DFT results

LaNiZnGa in R3m was studied in HSE12+SOC, where its mean density of states in a window of roughly ±0.2 eV centred on EF equals 0.494 states/eV per atom and its ⟨vF⟩ equals 4.338 10⁵ m/s.
Fe5Co in Cmmm was studied in rev-vdW-DF2, where its mean density of states in a window of roughly ±0.2 eV centred on EF equals 0.704 states/eV per atom, its spin polarisation in the vicinity of the Fermi level equals 19.26 % and its highest spin moment of any atom equals 2.501 μ_B.
Within HSE06, Ti2CO in I41/amd is found to have a mean density of states in a window of roughly ±0.2 eV centred on EF of 0.278 states/eV per atom, a Hill shear modulus of 176.1 GPa, a Hill-averaged Young's modulus of 425.7 GPa, a stiffness matrix element C11 of 578.1 GPa, a stiffness matrix element C12 of 119.8 GPa and a stiffness matrix element C13 of 116.2 GPa.
Within rVV10, Co2Ni3Ag in P4/mmm ((001) biaxial strain, ε = +1.5%) is found to have a mean density of states in a window of roughly ±0.2 eV centred on EF of 1.156 states/eV per atom, a spin polarisation in the vicinity of the Fermi level of -73.69 % and a highest spin moment of any atom of 1.726 μ_B.